Computed values

CCH2CHC* + O* → CCHCHC* + OH* on Ru(0001); rev-vdW-DF2 (remark: this method missed its lab check); activation energy relative to the separately adsorbed reactants: 1.58 eV
(CH3)3CN* + O* → CH3C(CH2)(CH3)N* + OH* on Mo(110); RPBE//rev-vdW-DF2; activation energy relative to the separately adsorbed reactants: 1.77 eV
reaction Rh(EtCp)(cod)* + O* → Rh(cyclo[C(CHCH3)CHCHCHCH])(cod)* + OH* on Rh(111), cod: 1,5-cyclooctadiene; r2SCAN+rVV10//rev-vdW-DF2 (remark: the same calculation in rev-vdW-DF2 missed its lab check; the barrier may be too low, as DFT didn't follow the whole path; the slab's lower magnetic state isn't used); activation energy relative to the separately adsorbed reactants: 0.99 eV